Computed values

formula  symmetry  method  result
ScMgInSn  Pmmm, no. 47  DFT-r2SCAN  Mg quadrupolar coupling magnitude 3.42 MHz; frequency of the uppermost Mg NQR line 0.971 MHz; principal EFG component Vzz at the In site -13.1 ×10²¹ V/m²; asymmetry parameter of the electric field gradient at In 0.61; In quadrupolar coupling magnitude 245 MHz; frequency of the uppermost In NQR line 39.5 MHz
Sr2PdAlO6  I4/m  DFT-r2SCAN  Al quadrupolar coupling magnitude 1.28 MHz; frequency of the uppermost Al NQR line 0.383 MHz
Rb3CuS2  R-3c  r²SCAN+rVV10  Cu quadrupolar coupling magnitude 59.5 MHz; frequency of the uppermost Cu NQR line 29.7 MHz; principal EFG component Vzz at the S site 4.19 ×10²¹ V/m²; asymmetry parameter of the electric field gradient at S 0.00; S quadrupolar coupling magnitude 7.03 MHz; frequency of the uppermost S NQR line 3.51 MHz
HfNb₂Ga₂  P4/mbm, no. 127  DFT-r2SCAN  Nb quadrupolar coupling magnitude 25.2 MHz; frequency of the uppermost Nb NQR line 4.19 MHz; principal EFG component Vzz at the Ga site -2.09 ×10²¹ V/m²; asymmetry parameter of the electric field gradient at Ga 0.23; Ga quadrupolar coupling magnitude 8.66 MHz; frequency of the uppermost Ga NQR line 4.37 MHz
La2CoRhO6  C2/m  r²SCAN+U  Co quadrupolar coupling magnitude 105 MHz; frequency of the uppermost Co NQR line 22.4 MHz; principal EFG component Vzz at the Rh site -15.3 ×10²¹ V/m²; asymmetry parameter of the electric field gradient at Rh 0.00
La₂NiIn₈  P4/mmm, no. 123  DFT-r2SCAN  Ni quadrupolar coupling magnitude 7.46 MHz; frequency of the uppermost Ni NQR line 3.73 MHz
scheelite-type KReO₄  -  DFT-r2SCAN  Re quadrupolar coupling magnitude 177 MHz; frequency of the uppermost Re NQR line 53.0 MHz; principal EFG component Vzz at the O site 2.95 ×10²¹ V/m²; asymmetry parameter of the electric field gradient at O 0.18; O quadrupolar coupling magnitude 1.83 MHz; frequency of the uppermost O NQR line 0.544 MHz
NaScMo2O8  P-3m1  DFT-r2SCAN  Sc quadrupolar coupling magnitude 8.76 MHz; frequency of the uppermost Sc NQR line 1.88 MHz; principal EFG component Vzz at the Mo site 3.23 ×10²¹ V/m²; asymmetry parameter of the electric field gradient at Mo 0.00; Mo quadrupolar coupling magnitude 1.72 MHz; frequency of the uppermost Mo NQR line 0.516 MHz
Ba₂PtGaN  P2₁/m, no. 11  r²SCAN+rVV10  N quadrupolar coupling magnitude 0.603 MHz; frequency of the uppermost N NQR line 0.602 MHz
Ti₂Mn₃Fe  R-3m, no. 166  DFT-r2SCAN  Mn quadrupolar coupling magnitude 25.7 MHz; frequency of the uppermost Mn NQR line 7.67 MHz; principal EFG component Vzz at the Fe site -4.27 ×10²¹ V/m²; asymmetry parameter of the electric field gradient at Fe 0.00
LiMnAs₂O₇  P1, no. 1  r²SCAN+U  Mn quadrupolar coupling magnitude 43.6 MHz; frequency of the uppermost Mn NQR line 13.1 MHz
RuPdGa2  P4/mmm  DFT-r2SCAN  Pd quadrupolar coupling magnitude 87.8 MHz; frequency of the uppermost Pd NQR line 26.3 MHz; principal EFG component Vzz at the Ga site 4.58 ×10²¹ V/m²; asymmetry parameter of the electric field gradient at Ga 0.50; Ga quadrupolar coupling magnitude 18.9 MHz; frequency of the uppermost Ga NQR line 9.86 MHz
La₂NiGa  P2₁/m, no. 11  DFT-r2SCAN  Ga quadrupolar coupling magnitude 22.4 MHz; frequency of the uppermost Ga NQR line 11.4 MHz
Na2CoPt2O6  C2/m  r²SCAN+U  Co quadrupolar coupling magnitude 114 MHz; frequency of the uppermost Co NQR line 24.3 MHz
MgIrZn  Imma, no. 74  DFT-r2SCAN  Zn quadrupolar coupling magnitude 33.2 MHz; frequency of the uppermost Zn NQR line 8.91 MHz
CaZrBi  P4/nmm, no. 129  r²SCAN+rVV10  Zr quadrupolar coupling magnitude 15.5 MHz; frequency of the uppermost Zr NQR line 4.64 MHz; principal EFG component Vzz at the Bi site 4.34 ×10²¹ V/m²; asymmetry parameter of the electric field gradient at Bi 0.00; Bi quadrupolar coupling magnitude 44.3 MHz; frequency of the uppermost Bi NQR line 7.38 MHz